Computed values

With optB88-vdW, we obtain for substitutional antimony on the silicon site in Ir₂Si [#62] (1 out of 8) a density of electronic states g(E) within roughly 0.4 eV on either side of the Fermi level of 0.524 states/eV per atom. Calculations on the (112̄0) surface of Ca₄MgTe₅ [#166] (film thickness 4.4 Å) with hybrid DFT (HSE06) yield an electron affinity of 2.44 eV. Calculations on Ca₂Rh [#225] with DFT (r2SCAN) yield a mean atomic volume of 27.1 Å³/atom. With HISS, we obtain for TiNbGaAl [#47] a density of electronic states g(E) within roughly 0.4 eV on either side of the Fermi level of 0.383 states/eV per atom.